Calculated properties

Formula; Symmetry; Theory; Result
PtTe; R-3m; rev-vdW-DF2; "density 11.57 g/cm^3; formation energy ΔEcp relative to the most competing phases -6 meV/atom; DOS at the Fermi level 0.49 per eV per atom"
Sn4GeTe4Se; R3m; r2SCAN+rVV10; "density 6.27 g/cm^3; formation energy ΔEcp relative to the most competing phases 28 meV/atom; cohesive energy of the solid 3.29 eV per atom"